With r2SCAN+rVV10, we obtain for the reaction O-Mg(C5H5)* + O3 → O-Mg(C5H5O3)* (oxidant's insertion; following O-H* + MgCp2 → O-Mg(C5H5)* + CpH; the grafted Mg is bonded to one O and one OH of the surface) on α-cristobalite SiO2(101) with 4.9 single Si-OH groups per nm² (surface supercell of 1.63 nm²) a ΔZPE_ads before reaction of 0.03 eV.
Calculations on the reaction Si-H* + Cu(hfac)(vtms) → Si-Cu(vtms)* + Hhfac (ligand exchange on a hydrogen-ended surface; vtms = vinyltrimethylsilane) on H-terminated Si(100)-(2×1) with one H per dimer atom (simulation cell of area 1.18 nm²) with r2SCAN+rVV10 yield a ZPE correction to E_ads (before reaction) of -0.01 eV and a change in zero-point energy from isolated reactants to isolated products of 0.08 eV.